First-principles data

P63/mmc Zr(0001) on P63/mmc BN(0001) was studied in r2SCAN+rVV10, where its d_min (film–substrate) equals 2.38 Å and its interface dipole equals 1.34 eV. a copper germanide (001)/protactinium oxytribromide (10-1) junction was studied in r2SCAN+rVV10, where its d_min (film–substrate) equals 2.43 Å and its interface dipole equals -0.84 eV. a tungsten monoboride (001)/gallium arsenide (110) junction was studied in r2SCAN+rVV10, where its d_min (film–substrate) equals 2.21 Å and its interface dipole equals 0.06 eV. Within r2SCAN+rVV10, Fm-3m Cu(111) on Fd-3m Si(111) is found to have a d_min (film–substrate) of 2.31 Å.